compound & symmetry & system & method & remark & result \\
\hline
Mo atom dissolved interstitially in amorphous SiOCN with 11% H content & - & defect charge +3, energetically preferred site of each cell, arithmetic mean over cells & r2SCAN meta-GGA & the glass is a bond-switching model & atoms-in-molecules (AIM) charge on Mo 1.87 e; M_tot 3 μ_B \\
CuAl & C2/m & interstitial Cl, cell with β = 125° & RPBE + defect scattering theory & not checked against measurements; a host atom left its site as it relaxed & average residual resistivity per at.% over crystal directions, dilute limit 19.7 μΩ cm per at.% \\
In substituting for Hf near the a-HfO2/a-InGaZn4O7 interface & - & 0.7 Å deep in the a-HfO2 layer measured from interface 1, bonded to 5 O & HSE06 hybrid DFT & one site in one model; this method missed its lab check & effective correlation energy U_eff at charge state 0 -0.20 eV \\
gas-phase reaction Co(CO)2(NO)(NMe3) → Co(CO)2(NO) + NMe3 & - & - & a collision-limit estimate on PBE0-D3(BJ) & not checked against measurements & log10 of the upper limit to the high-pressure-limit rate constant (s⁻¹) at 200 °C 7.5; log10 of the upper limit to the high-pressure-limit rate constant (s⁻¹) at 300 °C 9.5; log10 of the upper limit to the high-pressure-limit rate constant (s⁻¹) at 400 °C 10.9 \\
distorted cubic TaN(100) without adsorbates & - & surface N atom (bonded to 4 Ta, and to Si of the adsorbate; 0.3 Å above the adsorbate-free surface's top heavy atom) beside intact adsorbed SiMe2(NMe2)2, adsorption density 0.65 nm⁻² & RPBE ΔSCF on r2SCAN+rVV10 geometries & its lab check passed, but had no case like this; the thin slab distorts; the surface is metastable, as it has a lower form; partly dissociated, with a bond stretched by over 18%; the slab is probably too thin, so it may be 0.4 eV off & N 1s core-level binding energy relative to EF (calibrated against one experimental peak) 398.12 eV; XPS chemical shift of N 1s from the substrate component -0.33 eV \\
In-Ga-Zn oxide (amorphous, 4:2:3 metal atomic ratio) & - & Zn atom (bonded to 4 O; to 5 O without the defect; 2.72 Å from the defect) at an O vacancy (charge +2; the missing O was bonded to 1 In, 1 Ga and 2 Zn; nearest metals Zn at 2.1 Å, In at 2.5 Å, Ga at 2.6 Å, Zn at 2.7 Å and Zn at 3.5 Å) & r2SCAN meta-GGA & such values missed their lab check; a learned potential made the glass; includes a lasting rearrangement of the glass & C_Q(⁶⁷Zn) 31.6 MHz; asymmetry parameter η of the electric field gradient tensor 0.25 \\
perovskite-phase LaAlO3 & - & (001)-oriented film under -1% biaxial strain, space group I4/mcm, pseudocubic setting with a ≤ b & PBEsol on r2SCAN+rVV10 geometries & not checked against measurements & average BEC of O along a -2.43 e; mean O BEC along b -2.43 e; mean Z*cc(O) -2.50 e \\
low-density amorphous structure of InGaZnO4 at 5.53 grams per cubic centimetre & - & O atom (bonded to 2 Ga and 1 Zn; 2.95 Å from the defect) at an O vacancy (charge +2; the missing O was bonded to 3 In and 1 Ga; nearest metals Ga at 2.1 Å, In at 2.4 Å, In at 2.4 Å, In at 2.6 Å and In at 3.1 Å) & r2SCAN meta-GGA & such values missed their lab check; a learned potential made the glass & ¹⁷O C_Q 4.77 MHz; asymmetry parameter η of the electric field gradient tensor 0.39 \\
gaseous W(O)H2 & - & name: dihydridooxotungsten & ωB97X-D3(BJ) & - & W Hirshfeld charge 0.57 e; O Hirshfeld charge -0.30 e; Hirshfeld charge per H atom -0.14 e; Hirshfeld atomic spin population of tungsten 2.00; Hirshfeld atomic spin population of oxygen -0.04; Hirshfeld spin population on each H atom 0.02 \\
substitutional F at the O site in a-InGaZnO with In:Ga:Zn = 4:1:1 & - & O site initially coordinated by four In (2.05, 2.18, 2.26, 2.46 Å), Fermi level at the CBM, chemical potentials from ½F2 and ½O2 & HSE06 hybrid DFT & a learned potential made the glass; not checked against measurements; one site in one model & charged-state formation energy (q = +1) -1.64 eV; charged-state formation energy (q = -1) 0.72 eV \\
CuMg2 & Fddd & top-surface normal (111), J ∥ [1-10], single crystal, p = 0, cell setting a < b < c & r2SCAN + a Boltzmann size-effect model & not checked against measurements; its bulk resistivity comes from a calculation that missed its lab check & square-wire resistivity at 295 K and 5 nm linewidth 29.8 μΩ cm; square-wire resistivity at 295 K and 10 nm linewidth 18.5 μΩ cm; square-wire resistivity at 295 K and 20 nm linewidth 12.5 μΩ cm \\
Zn–Cl bond scission of ZnCl* to Zn* + Cl* over Ni(111) & - & - & harmonic transition-state theory on r2SCAN+rVV10//rev-vdW-DF2 & the same calculation in rev-vdW-DF2 missed its lab check on barriers & log₁₀ of the forward rate constant kf (s⁻¹) at 200 °C 10.5; log₁₀ of the forward rate constant kf (s⁻¹) at 300 °C 10.7; log₁₀ of the forward rate constant kf (s⁻¹) at 400 °C 10.9; log10 of the site-normalized backward rate constant in s⁻¹ at unit coverages, 300 °C 9.4 \\
breaking of the germanium–silicon bond of Ge(OSiH3)(SiH3)2-SiH3, a cluster mimicking SiGe covered by its native oxide, by the OH⁻ ion in water & - & 3 additional explicit H₂O, etchant at 1 mol L⁻¹, associative reaction path & ωB97M-V/SMD//B3LYP-D4 & this method missed its lab check; rough, as its top isn't a saddle; ωB97M-V's barriers for Ge and SiGe are far above those from measured etch rates & gas-phase electronic contribution to the activation free energy at 25 °C 19.0 kJ mol⁻¹; contribution of implicit solvation to the free energy of activation at 25 °C 20.0 kJ mol⁻¹; ΔZPE‡ at 25 °C 5.8 kJ mol⁻¹; thermal enthalpy term in the activation free energy at 25 °C 2.9 kJ mol⁻¹; -TΔS term in the Gibbs free energy barrier at 25 °C 46.3 kJ mol⁻¹ \\
Ti(CH3CH(CH3)O)4(NH) adsorbed on N/Ti-terminated TiN(100) & - & - & RPBE//rev-vdW-DF2 & the same calculation in rev-vdW-DF2 missed its lab check & energy of formation from Ti(s), CH4(g), H2O(g), NH3(g) and H2(g) 6.57 eV \\
wurtzite GaN with B on 8.33% of the cation sites & - & (0001) film at 0% biaxial strain, one quasi-random Ga44B4N48 cell, uniform polarization reversal through the layered hexagonal structure & DFT (PBEsol) & the same calculation in r2SCAN+rVV10 missed its lab check; real films switch at far lower fields & intrinsic coercive field from the maximum slope of the switching path, forward 38.1 MV/cm; homogeneous-switching coercive field from the path's steepest slope, backward 38.8 MV/cm \\
coincidence interface of Cu(111) with Al-terminated α-Al2O3(0001) & - & 13:4 lattice match, 13.9° rotation, strains of -4.2% and -4.2% in Al2O3 & r2SCAN meta-GGA & an idealized interface; the partner is strained, as a thick film wouldn't be & nearest-neighbour Cu–Al distance across the interface 2.61 Å; nearest-neighbour Cu–O distance across the interface 2.04 Å \\
IrSi & Pnma & point defect V_{Si} & r2SCAN meta-GGA & this method missed its lab check on diffusion in compounds; the perfect crystal would probably distort at 0 K; the crystal distorts easily, so it may depend on the cell; may not be converged with the cell's size & effective defect formation energy in the stoichiometric compound at 300 °C 1.94 eV \\
In-doped wurtzite GaN with In on 50% of cation sites & - & no applied stress, one SQS realization with cell contents Ga24In24N48, uniformly poled (one domain) & DFT-LDA & not checked against measurements & second-order elastic constant C11 282 GPa; second-order elastic constant C12 126 GPa; second-order elastic constant C13 101 GPa; second-order elastic constant C33 304 GPa; second-order elastic constant C44 68 GPa \\
gas-phase dissociation InMe(OSiMe3)⁺ → InMe + OSiMe3⁺ (rearranged) & - & - & ωB97M-V//ωB97X-D3(BJ) & not checked against measurements & dissociation energy (T = 0 K) 2.20 eV \\
monoclinic HfO2 & - & Sc_{Hf}-H_{i} associate, C1-symmetric defect with net charge 0 & r2SCAN meta-GGA & - & bond length r(H–O) in the defect centre 0.985 Å; H···O distance from the defect H atom to the nearest acceptor it points toward 1.812 Å; total magnetic moment (spin contribution) 0 μ_B \\
polar orthorhombic Hf0.5Zr0.5O2 (space group Pca2₁) & - & film constrained in plane to the (111) net of the polar phase, biaxially strained by 0%, own lowest-energy orientation, alloy modeled by one Hf16Zr16O64 SQS & r2SCAN meta-GGA & not checked against measurements & theoretical energy band gap 4.58 eV \\
Al & Fm-3m & tensile loading in the [111] direction, uniaxial stress state & r2SCAN meta-GGA & - & transverse strain along [1-10] at 15% tensile strain -2.5 % \\
H_i in a-In-Ga-Zn-O (In:Ga:Zn = 2:1:2) & - & 161-atom model no. 6, EF = E_CBM, chemical potential from ½H2 & HISS & a learned potential made the glass; the activation energy is too high, to judge by measurements & combined formation (lowest) and long-range migration energy, E_f + Eb, in the +1 charge state 0.71 eV \\
clean RuAl(110) slab & - & surface Ru atom (bonded to H, 6 Al and 4 Ru; level with the adsorbate-free surface's top heavy atom) beside reacted (benzene)(1,3-cyclohexadiene)ruthenium (split into C12H13Ru (on Al and Ru) and H (on Ru)), adsorption density 1.00 nm⁻² & r2SCAN ΔSCF on r2SCAN+rVV10 geometries & its lab check passed, but had no case like this; its calibration, in a metal, may not carry over; other products may be lower & Ru 3d5/2 core-level binding energy relative to EF (calibrated against one experimental peak) 278.62 eV \\